rhombohedral Ca₂Pt₃Zn (space group R-3m), neutral Oᵢ, 24-atom cell, from the pure elements | DFT-PBEsol | formation energy: -1.30 eV
triclinic ScBiO₃ (space group P-1), neutral Sc_{Bi}, 30-atom cell, from the pure elements | MACE-MPA-0 (machine-learned potential) | formation energy: -4.91 eV
trigonal In₅AlN₃P₃ (space group P3m1), neutral Fᵢ, 36-atom cell, from the pure elements | DFT (LDA) (remark: doubtful: it includes the strain energy of another functional's geometry) | formation energy: -2.22 eV
orthorhombic Si₆C₅Ge (space group C222), neutral Vac_{Si} (4-fold site), 48-atom cell, from the pure elements | DFT-r2SCAN | formation energy: 5.87 eV
tetragonal Y₅PdAl₄ (space group P4/mmm), neutral Vac_{Y} (site 1 of 3), 40-atom cell, from the pure elements | r²SCAN-L (remark: doubtful: it includes the strain energy of another functional's geometry) | formation energy: 1.57 eV
tetragonal VRh₂Ga (space group I4/mmm), neutral Ga_{V}, 32-atom cell, from the pure elements | SevenNet-0 (machine-learned potential) | formation energy: -0.68 eV
cubic Li₉NS₃ (space group Pm-3m), neutral N_{S}, 52-atom cell, from the pure elements | DFT-PBEsol | formation energy: 4.61 eV
hexagonal Au₅Al (space group P-62m), neutral Al_{Au} (next to 2 Al and 10 Au), 36-atom cell, Au-rich | PET-OMat-S (machine-learned potential) | formation energy: 0.11 eV
rhombohedral Ti₄NbCN₄ (space group R3m), neutral Vac_{Nb}, 40-atom cell, from the pure elements | optPBE-vdW (remark: doubtful: it includes the strain energy of another functional's geometry) | formation energy: 1.19 eV
Ga6NP3As2 (space group Pm), neutral P-on-As antisite (site 2 of 2), 24-atom cell, from the pure elements | DFT-HSE06 (remark: doubtful: it includes the strain energy of another functional's geometry) | formation energy: -0.23 eV
Hf10In3Sb3 (space group P-62m), neutral C interstitial, 32-atom cell, from the pure elements | N12 (remark: doubtful: it includes the strain energy of another functional's geometry) | formation energy: -2.43 eV
tetragonal SnGeSi₂O₈ (space group P-4), neutral Vac_{O} (next to 1 Si), 24-atom cell, from the pure elements | r²SCAN+D3(BJ)-ATM | formation energy: 3.54 eV